Calculated properties

Calculations on neutral antisite cobalt on the vanadium sublattice in CoRhV6 (Pm-3, no. 200) (32-atom cell) with r2SCAN yield a density of states within about 0.4 eV of the Fermi level of 0.980 states/eV per atom.